Formula  Space group  System  Functional  Minimum Ta–N interatomic distance in charge state -1 [angstrom]  Ta off-site displacement, q = -1 [angstrom]
Al3 N4 Y1  Cm, No. 8  tantalum incorporated on the aluminum sublattice, alloy with ordered site occupancy, 2a crystallographic site with 4 adjacent nitrogen atoms, 1.95 Å away on average  HSE06  1.93  0.34